Calculated properties

Within rev-vdW-DF2, Co(0001) with adsorbed CNH is found to have a shortest C-Co distance (adsorbate C, surface Co) of 1.92 angstrom, a r(C–N) within the adsorbate of 1.25 angstrom and a r(N–H) within the adsorbate of 1.02 angstrom.